Simulation summary

1. amorphous HfO2 with 6.7 OH per nm², reaction [C6H6N]* + InMe3 → Me* + [C6H6N]InMe2 (InMe3 = trimethylindium) at a full inhibitor layer of aniline (bound by aniline + OH* → C6H6N* + H2O; 4.2 per nm²), 1.19 nm² cell: ωB97M-V//r2SCAN+rVV10 (remark: not checked against measurements; one patch of a glass that a learned potential made) ETS − E(separated reactants) 1.04 eV, Ea from the adsorbed state 1.76 eV, reaction energy to the adsorbed products, relative to the separated reactants -0.24 eV, reaction energy between isolated reactants and isolated products 0.89 eV
2. clean (100)-oriented TiN surface, inhibitor layer of phenylphosphonic acid (bound by PhPO3H2 → PC6H6O3* + ½ H2), surface cell area 1.78 nm²: rev-vdW-DF2//r2SCAN+rVV10 (remark: r2SCAN+rVV10 missed its lab check on layers' densities and losses; its electronic state is in doubt) reaction energy per added molecule from 0 to 0.6 per nm² -3.14 eV